Calculated properties

When N on O's site next to N on O's site in rutile SnO2 (P42/mnm) (charge +2, C1 symmetry) is calculated with RPBE at r²SCAN's lattice, the bond length N-N (at the defect) is 1.287 Å.
When the band of the bend of SiH bonded to four Mo (the lower in wavenumber of 2 such; one mode per cell) at the reacting site after the step SiH2Cl* → SiH2* + Cl* (earlier: SiH2Cl2 dissociates at its bond to Cl) on clean Mo(110) (1.1 nm² per periodic cell) is calculated with DFT-PBEsol (remark: not checked against measurements; the product may have lower forms), the infrared intensity (per cell, field normal to the surface) is 0.0 km/mol.
When a single H trapped at an O vacancy in amorphous In–Sb–O with an In:Sb cation ratio of 5:1 (q = +1, H–In = 2.00 and 2.07 Å, nearest O at 2.73 Å from H) is calculated with DFT-r2SCAN (remark: a learned potential made the glass; this method's wavenumbers just missed their lab check), the highest harmonic wavenumber of H is 1031 cm-1 and the Bader charge of H is -0.50 e.
When a Zn atom (bonded to 4 O; 2.46 Å from the defect) at interstitial H (charge +1; as a hydroxyl; nearest metals Zn at 2.3 Å, Zn at 2.5 Å, Ga at 2.6 Å, Zn at 2.8 Å and Zn at 2.9 Å) in amorphous Ga-Zn oxide (Ga:Zn = 1:2) is calculated with DFT-r2SCAN (remark: not checked against measurements; a learned potential made the glass; without the cell's charged background, about 0.2 eV higher per unit of positive charge; with the core hole its sign may differ), the initial-state Zn 1s binding-energy shift (relative to its element's mean in the defect-free film) is 0.21 eV and the initial-state Zn 1s binding-energy shift (relative to the same atom without the defect) is 0.23 eV.
We ran DFT-HSE06 on the N_i defect in baddeleyite (ZrO2) (total magnetic moment 0 μB for q = +1 and 1 μB for q = 0, metastable configuration at q = +1) (remark: a lower electronic state was found; one charge is never the lowest (negative U); such energies were too low in their lab check) and found that its vertical photoionization energy (electron release from charge 0) is 4.88 eV.
We ran r²SCAN on HSE06 geometries on the (Ge_Si + S_Si) complex in Si (charge +1, spin 1/2, about C3v symmetry, nucleus: S with 3 Si at 2.34 Å, part of the defect, 2.87 Å from the atom with the most spin) (remark: the isotropic part lacks core polarization) and found that its isotropic ³³S hyperfine coupling a is 196 MHz and its axial ³³S hyperfine coupling b (A∥ = a + 2b) is 0.52 MHz.
When an I atom (bonded to H, and to Ir of the surface) of intact adsorbed HI on clean Ir(111) (adsorbed at an areal density of 0.98/nm²) is calculated with PBEsol ΔSCF on r²SCAN+rVV10 geometries (remark: not checked against measurements; at best metastable, as a reacted form is lower), the core-level I 3d5/2 binding-energy shift (relative to I bonded to H in gaseous HI, after adding the adsorbate-free surface's work function) is -1.25 eV.
When a Ga atom (with a share of the trapped electrons; neighbours O at 1.85, 1.93 and 2.02 Å; nearest metal Ga at 2.47 Å; 1.75 Å from the defect) at an O vacancy holding one H (charge -1; as H on metal; the missing O was bonded to 2 Ga; nearest metals Ga at 1.4 Å, Ga at 1.7 Å, Ga at 2.6 Å, In at 2.9 Å and In at 3.5 Å) in amorphous oxide of In and Ga in the atomic ratio 1:2 is calculated with HSE06 ΔSCF on r²SCAN geometries (remark: not checked against measurements; a learned potential made the glass; metals trap two of the electrons, and in HSE06 such forms are almost never as stable as charge +1; without the cell's charged background, about 0.2 eV higher per unit of positive charge), the core-level Ga 2p binding-energy shift (relative to its element's mean in the defect-free film) is -0.55 eV.
When the (Hf_Si + Zr_Si) complex in α-quartz SiO2 (charge -1, spin 1/2, about C1 symmetry, nucleus: O with 1 Hf at 1.92 Å and 1 Zr at 1.98 Å, 1.98 Å from the atom with the most spin) is calculated with DFT-HSE06 (remark: a lower, rearranged state exists; the sign means little, as η is near 1), the quadrupole coupling eQVzz/h of ¹⁷O is 1.31 MHz and the field-gradient asymmetry η is 0.93.
We ran HSE06 on r²SCAN geometries on an In atom (bonded to 6 O; 3.51 Å from the defect) at an O vacancy holding two H (charge +2; as one H on metal and a hydroxyl; the missing O was bonded to 2 In and 2 Ga; nearest metals Ga at 1.7 Å, In at 2.3 Å, In at 2.4 Å, Ga at 2.6 Å and In at 3.5 Å) in a-In–Ga–Zn–O with cation ratio In:Ga:Zn = 3:2:1 (remark: such values missed their lab check, which had only other elements; a learned potential made the glass) and found that its quadrupole coupling C_Q of ¹¹⁵In is 166 MHz.
When Pt transport along the (10-12)/[1-210] symmetric tilt grain boundary in hexagonal close-packed Ru is calculated with DFT-PBEsol (remark: the same calculation in r2SCAN missed its lab check), the energy of the substitutional Pt above the most stable state of Pt there is 0.00 eV and the energy of the pair of substitutional Pt and a vacancy on Ru sites above the most stable state of Pt there is 1.40 eV.
When gaseous InMe2(vinyl) (name: dimethyl(vinyl)indium) is calculated with binary-encounter-Bethe (BEB) theory on G0W0 levels//ωB97X-D3(BJ) (remark: not checked against measurements), the total electron-impact ionization cross section at 70 eV is 16.7 Å², the total electron-impact ionization cross section at 100 eV is 16.1 Å², the total electron-impact ionization cross section at 200 eV is 12.8 Å², the total electron-impact ionization cross section at 500 eV is 7.63 Å² and the total electron-impact ionization cross section at 1000 eV is 4.66 Å².
When a surface Zn atom (bonded to 3 O, and to O of the adsorbate; 0.1 Å above the adsorbate-free surface's top heavy atom) beside the adsorbed product of the step MeOH → OMe* + H* (MeOH dissociates at a bond to H) on clean wurtzite ZnO(10-10) (adsorbed at an areal density of 0.75/nm²) is calculated with r²SCAN on r²SCAN+rVV10 geometries (remark: the product may have lower forms), the Bader charge of Zn (ground state) is 1.29 e and the Bader charge of Zn (with the core hole, counting its charge) is 1.86 e.
We ran r²SCAN on r²SCAN+rVV10 geometries on an Al atom (in CH3Al; bonded to C, and to 3 Co of the surface) of reacted AlHMe2 (split into CH3Al (on Co), H (on Co) and CH3 (on Co)) on bare Co(0001) (coverage 1.19 per nm²) (remark: other products may be lower) and found that its Bader charge of Al (ground state) is 1.74 e, its Bader charge of Al (with the core hole, counting its charge) is 0.68 e and its adsorbate's gain of Bader electrons with the core hole (which overstates the charge transfer) is 1.90.
When the (Ge_Al + Ge_Al) complex in α-Al2O3 (charge -1, spin 1/2, about C1 symmetry, nucleus: O with 2 Al at 1.80 to 1.92 Å and 2 Ge at 1.90 to 2.15 Å, 1.9 Å from the atom with the most spin) is calculated with PBEsol on HSE06 geometries (remark: this charge is never the stable one), the isotropic ¹⁷O hyperfine coupling a is -27.5 MHz, the axial ¹⁷O hyperfine coupling b (A∥ = a + 2b) is -10.5 MHz, the quadrupole coupling eQVzz/h of ¹⁷O is 3.73 MHz and the net spin on the atom (in its Voronoi cell) is 0.063 electrons.
We ran HSE06 on r²SCAN geometries on a Ga atom (with a share of the trapped electrons; neighbours O at 1.85, 1.90 and 1.92 Å; nearest metal Ga at 2.44 Å; 1.75 Å from the defect) at an O vacancy (charge 0; the missing O was bonded to 1 In and 2 Ga; nearest metals Ga at 1.6 Å, Ga at 1.8 Å, In at 2.5 Å, Ga at 3.0 Å and Zn at 3.2 Å) in a-In–Ga–Zn–O with cation ratio In:Ga:Zn = 1:3:2 (remark: such values missed their lab check; a learned potential made the glass; the sign means little, as η is near 1) and found that its quadrupole coupling C_Q of ⁷¹Ga is -20.5 MHz and its field-gradient asymmetry η is 0.95.
We ran DFT-r2SCAN on W (Pm-3n) (A15-type structure, fully relaxed shear deformation in the (001)[110] system) and found that its true shear stress (at 1.4% shear strain) is 1.51 GPa, its true shear stress (at 3.5% shear strain) is 3.76 GPa, its true shear stress (at 7% shear strain) is 7.41 GPa, its true shear stress (at 10.5% shear strain) is 11.0 GPa, its true shear stress (at 14% shear strain) is 14.3 GPa and its true shear stress (at 17.5% shear strain) is 17.3 GPa.
When an O atom (bonded to 1 In, 1 Ga and 2 Zn; 2.98 Å from the defect) at an O vacancy with one H 3.6 Å away (charge -1; as H on metal; the missing O was bonded to 3 In; the metals nearest to the vacant site are Ga at 1.7 Å, In at 1.7 Å, In at 2.3 Å, In at 3.1 Å and In at 3.1 Å) in a-In–Ga–Zn–O with cation ratio In:Ga:Zn = 3:1:1 is calculated with DFT-r2SCAN (remark: such values missed their lab check; a learned potential made the glass; it may ionize in a larger cell; metals trap two of the electrons, and in HSE06 such forms are almost never as stable as charge +1), the quadrupole coupling C_Q of ¹⁷O is -2.38 MHz and the field-gradient asymmetry η is 0.70.
We ran rev-vdW-DF2 on the reaction Si2Cl6* → SiCl2SiCl3* + Cl* on Si-terminated NiSi2(111) precovered with 5.2 CO per nm² (1.15 nm² cell) (remark: this method missed its lab check on clean surfaces' barriers; the surface itself rearranges) and found that its activation barrier from the adsorbed reactant is 0.87 eV, its energy of the transition state relative to the gas-phase reactant is 0.26 eV and its energy of the transition state less that on the clean surface, both relative to the gas is 0.12 eV.
When an O atom (bonded to 3 In and 1 Zn; 3.29 Å from the defect) at an O vacancy with one H 2.6 Å away (charge -1; as H on metal; the missing O was bonded to 1 In, 1 Ga and 2 Zn; the metals nearest to the vacant site are Ga at 1.6 Å, In at 1.7 Å, Zn at 2.2 Å, Zn at 2.3 Å and Zn at 3.6 Å) in a-In–Ga–Zn–O with cation ratio In:Ga:Zn = 2:1:1 is calculated with DFT-r2SCAN (remark: such values missed their lab check; a learned potential made the glass; metals trap two of the electrons, and in HSE06 such forms are almost never as stable as charge +1), the quadrupole coupling C_Q of ¹⁷O is -2.42 MHz and the field-gradient asymmetry η is 0.69.
When the (C_O + W_Hf) complex in HfZrO4 (Pc) (polar orthorhombic phase, Hf and Zr in alternate (001) planes, charge -2, on the O site with 2 Hf at 2.13 to 2.25 Å and 2 Zr at 2.13 to 2.26 Å, atom: Hf with 6 O at 2.08 to 2.21 Å and 1 C at 2.25 Å, 2.2 Å from the defect) is calculated with HSE06 ΔSCF on r²SCAN geometries (remark: such values missed their lab check, which had only other elements; the frozen core may make Hf's shifts 10 to 20% too large), the core-level Hf 4f binding-energy shift (relative to the perfect crystal) is -0.96 eV.
When the (Mg_Hf + W_Hf) complex in monoclinic HfO2 (charge -1, spin 1/2, about C1 symmetry, nucleus: O with 3 Hf at 2.15 to 2.26 Å and 1 W at 2.17 Å, 2.17 Å from the atom with the most spin) is calculated with DFT-HSE06, the isotropic ¹⁷O hyperfine coupling a is -2.18 MHz, the axial ¹⁷O hyperfine coupling b (A∥ = a + 2b) is -4.53 MHz, the quadrupole coupling eQVzz/h of ¹⁷O is -2.11 MHz, the field-gradient asymmetry η is 0.14, the net spin on the atom (in its Voronoi cell) is 0.037 electrons and the net p spin on the atom (in its PAW sphere) is 0.011 electrons.
When an O atom (neighbours Ga at 1.81 Å (which has 4 O), Zn at 1.99 Å (4 O), In at 2.26 Å (5 O); 2.53 Å from the defect) at an O vacancy holding two H (charge 0; as two H on metals; the missing O was bonded to 1 In, 1 Ga and 1 Zn; nearest metals Zn at 2.1 Å, Ga at 2.2 Å, In at 2.6 Å, Ga at 2.8 Å and Zn at 3.1 Å) in amorphous In-Ga-Zn oxide (In:Ga:Zn = 1:4:1) is calculated with r²SCAN ΔSCF (remark: not checked against measurements; a learned potential made the glass), the core-level O 1s binding-energy shift (relative to its element's mean in the defect-free film) is -0.73 eV.
When Si2H6 adsorbed on Si-terminated PtSi(011) (axes b < a < c) precovered with 3.8 CH3 per nm² (slab cell with a surface area of 1.58 nm²) is calculated with optB88-vdW//rev-vdW-DF2 (remark: the same calculation in rev-vdW-DF2 missed its lab check on clean surfaces), the adsorption energy (negative if bound) is -0.55 eV and the change in adsorption energy from the clean surface (positive if weaker) is -0.11 eV.
We ran DFT-r2SCAN on cleavage along the (100) plane of CuPd (Pm-3m) (cleaved between atomic layers 1.49 Å apart, one surface Cu-terminated and the other Pd-terminated) and found that its traction (at a rigid opening of 0.15 Å) is 11.1 GPa, its traction (at a rigid opening of 0.3 Å) is 17.9 GPa, its traction (at a rigid opening of 0.45 Å) is 21.7 GPa, its traction (at a rigid opening of 0.6 Å) is 23.2 GPa, its traction (at a rigid opening of 0.65 Å) is 23.4 GPa and its traction (at a rigid opening of 0.8 Å) is 22.6 GPa.
We ran DFT-HSE06 on an added Al atom (bonded to 5 O at 1.84 to 1.91 Å; 0.3 Å into the amorphous In2O3 from the interface) at Al on In's site with added H (charge +1; 1.0 Å into the amorphous HfO2 from the interface) in a stack of amorphous In2O3 capped with amorphous HfO2 (remark: one small model of the interface) and found that its intrinsic-atomic-orbital (IAO) charge of Al (ground state) is 1.22 e.
We ran PBEsol on r²SCAN+rVV10 geometries on a slab model of the orthorhombic Pca21 ZrO2 (100) surface (free-standing, 6 cation layers) (clean 1×2 slab, polar direction c, 1 V_O and 1 substitutional Mg on Zr sites per 51 Å² cell, dopants in cation layer 2 (surface = 1)) (remark: the same calculation in r2SCAN+rVV10 missed its lab check; the doped film is only metastable with the dopants in the middle; includes a rearrangement of a face with the dopants in the middle) and found that its segregation energy from the film's middle (negative if favorable) is -0.699 eV per Mg.
When the (N_C + N_C) complex in 4H-SiC (4H polytype, charge 0, on the C site with 4 Si at 1.89 Å and the C site with 4 Si at 1.88 to 1.90 Å, atom: N with 3 Si at 1.79 to 1.80 Å, part of the defect) is calculated with PBEsol ΔSCF on r²SCAN geometries (remark: such values missed their lab check), the core-level N 1s binding-energy shift (relative to N on C's site at charge +1) is -1.60 eV.
When a Si atom (bonded to 1 F at 1.57 Å and 3 O at 1.58 to 1.61 Å; bonded to the added F; 4.3 Å into the amorphous SiO2 from the interface) at a Si dangling bond (backed by three O) with added F (charge 0; 4.6 Å into the amorphous SiO2 from the interface) in a stack of SiO2 on (110)-oriented Si is calculated with r²SCAN ΔSCF on HSE06 geometries (remark: atoms' shifts narrowly missed their lab check; one small model of the interface; the frozen core made Si's shifts 12% too large in test molecules), the core-level Si 2p binding-energy shift (relative to the same atom without the defect) is 0.91 eV.
When interstitial H near the interface of Al2O3 on Al0.25Ga0.75N(0001) (0.9 Å into the Al0.25Ga0.75N from interface 2, the N face, (000-1), of Al0.25Ga0.75N against Al2O3, bonded to 1 N at charge +1, bonded to 2 Al at charge -1) is calculated with TASK (remark: one site in one model; a metastable level in HSE06; the H stays a proton, with its electrons on the stack's own atoms; its depth differs with its charge; the same calculation in HSE06 missed its lab check), the transition level above valence band of Al0.25Ga0.75N (0/-1) is 1.33 eV.
We ran DFT-r2SCAN on an O atom (bonded to 2 Ga and 1 Zn; 3.37 Å from the defect) at an O vacancy holding one H (charge +1; as H on metal; the missing O was bonded to 1 Ga and 3 Zn; nearest metals Zn at 1.9 Å, Zn at 1.9 Å, Ga at 2.0 Å, Zn at 2.4 Å and Zn at 3.7 Å) in amorphous oxide of Ga and Zn in the atomic ratio 1:1 (remark: such values missed their lab check; a learned potential made the glass) and found that its quadrupole coupling C_Q of ¹⁷O is 4.89 MHz and its field-gradient asymmetry η is 0.53.
When MgAl2O4 (Fd-3m) (spinel, [111] tension, all other stress components relaxed) is calculated with DFT-r2SCAN, the strain energy (at 15% tensile strain) is 214.3 meV/atom, the strain energy (at 17.5% tensile strain) is 278.9 meV/atom, the strain energy (at 20% tensile strain) is 344.9 meV/atom, the strain energy (at 22.5% tensile strain) is 410.4 meV/atom and the strain energy (at 25% tensile strain) is 475.6 meV/atom.